Simulation summary

[r2SCAN+rVV10] polar orthorhombic (Pca21) ZrO2 with Al on 6.25% of the cation sites and compensating vacancies on 1.56% of the O sites, (111) film at 0% biaxial strain, one quasi-random Zr30Al2O63 cell, single domain, axis 1 the long one and 3 along the polarization as counted from fluorite: unrelaxed-ion elastic constant C33 = 437 GPa
[r2SCAN+rVV10] polar orthorhombic (Pca21) Hf0.5Zr0.5O2 with C on 12.5% of the cation sites, stress-free, one quasi-random Hf14Zr14C4O64 cell, single domain, axis 1 the long one and 3 along the polarization as counted from fluorite: unrelaxed-ion elastic constant C33 = 452 GPa
[r2SCAN+rVV10] polar orthorhombic (Pca2_1) ZrO2, Gd on 12.5% of cation sites, Ge on 6.25% of cation sites, compensating O vacancies on 3.12% of O sites, fully relaxed, one Zr26Gd4Ge2O62 special quasirandom structure (SQS), single-domain, x_1 along the long axis and x_3 along P, with P referenced to fluorite (remark: the polar phase is strongly distorted): unrelaxed-ion elastic constant C33 = 415 GPa
[r2SCAN+rVV10] Hf0.5Zr0.5O2 (Pca2₁) doped with Te at 12.5% of the cation sublattice, fully relaxed, one Hf14Zr14Te4O64 special quasirandom structure (SQS), single-domain, x_1 along the long axis and x_3 along P, with P referenced to fluorite: unrelaxed-ion elastic constant C33 = 414 GPa
[r2SCAN+rVV10] Hf0.5Zr0.5O2:Ga (Pca2₁, 6.25% cation-site substitution, 1.56% of O sites vacant for charge balance), ε_biax = +2%, (111) film, one Hf15Zr15Ga2O63 SQS, monodomain, axes: 1 long, 3 along P (P = 0 in fluorite): unrelaxed-ion elastic constant C33 = 425 GPa